Computed values

Calculations on Mo3W2Al (P4/mmm) with PBEsol yield a bulk modulus of 243 GPa.
With PBEsol, we obtain for Pt2ScZn (I4/mmm, tetragonal) a bulk modulus of 179 GPa.
Calculations on AsCs3Ga3H3Sb2 (R3, rhombohedral) with PBE0-1/3 yield a bulk modulus of 30 GPa.
Calculations on Al4AsPSb2 (Cm, monoclinic) with PBEsol yield a bulk modulus of 63 GPa.
With PBEsol, we obtain for InSSc2 (R3m, rhombohedral) a bulk modulus of 81 GPa.
With PBEsol, we obtain for AgCuIn3La (P-6m2, hexagonal) a bulk modulus of 77 GPa.
With MACE-MPA-0 (machine-learned potential), we obtain for AuInSn (I4/mmm, tetragonal) a bulk modulus of 55 GPa.
Calculations on TiNb5C3 (R3) with SevenNet-0 (machine-learned potential) (remark: doubtful: the cell is unstable against strain in DFT) yield a bulk modulus of 198 GPa.